crystal; symmetry; system; functional; result
C54 TiGe2; Fddd; (100) surface, 6.2 Å film; LDA; "mean distance to the nearest neighbour 2.518 Å; distance between the film's outermost nuclei 5.000 Å; shortest distance between two atoms 2.482 Å"
Sb2Te3; No. 62; sheet, number of layers: 2; PBE+D3(BJ); "mean distance to the nearest neighbour 2.906 Å; height between the outermost atoms 12.96 Å; mean spacing of the layers 6.897 Å"
Cd3SSe2; No. 44; (100) slab, slab thickness = 6.5 Å; r2SCAN; "mean distance to the nearest neighbour 2.540 Å; distance between the film's outermost nuclei 4.663 Å; shortest distance between two atoms 2.472 Å"
ZrGeO4; No. 88; (001) slab, slab thickness = 5.3 Å; PBEsol; "mean distance to the nearest neighbour 1.834 Å; distance between the film's outermost nuclei 4.368 Å; shortest distance between two atoms 1.785 Å"
AgCrTe2; P-3m1; (11-20) surface, 6.3 Å film; PBEsol; "mean distance to the nearest neighbour 2.681 Å; distance between the film's outermost nuclei 4.306 Å; shortest distance between two atoms 2.619 Å"
BiLiSeTe; No. 31; (100) slab, slab thickness = 6.7 Å; PBEsol; "mean distance to the nearest neighbour 2.776 Å; distance between the film's outermost nuclei 4.741 Å; shortest distance between two atoms 2.530 Å"
Si3GeC2; No. 9; (010) slab, slab thickness = 10.1 Å; PBEsol; "mean distance to the nearest neighbour 1.947 Å; distance between the film's outermost nuclei 9.496 Å; shortest distance between two atoms 1.783 Å"
PbSi2Ge3; No. 44; (010) slab, slab thickness = 18.4 Å; PBEsol; "mean distance to the nearest neighbour 2.464 Å; distance between the film's outermost nuclei 17.60 Å; shortest distance between two atoms 2.385 Å"